DFT results

Compound, Symmetry, System, Method, Phonon frequency at which cumulative κ_lat reaches 50% of the total [cm-1], Phonon frequency at which cumulative κ_lat reaches 90% of the total [cm-1]
NaHg2O2I, "P6222, no. 180", 300 K, DFT-r2SCAN, 35, 103
MgTa2O6, Pbcn, at 300 K, DFT-r2SCAN, 58, 178
CuMnIn4S8, R3m, at 300 K, DFT-r2SCAN, 37, 93
PdPtF6, "P21/c, no. 14", 300 K, DFT-r2SCAN, 49, 93